{"formula": "MgZn2Cd3O6", "sg": "Cm, No. 8", "xc": "DFT-r2SCAN", "remark": "doubtful: it includes the strain energy of another functional's geometry", "energy relative to the composition-weighted average of MgZn5O6 and MgCd5O6 in their Cm forms [meV atom⁻¹]": 15.00}
{"formula": "MgZn3Cd2O6", "sg": "Cm, No. 8", "xc": "AM05+U", "remark": "doubtful: it includes the strain energy of another functional's geometry", "energy relative to the composition-weighted average of MgZn5O6 and MgCd5O6 in their Cm forms [meV atom⁻¹]": 15.42}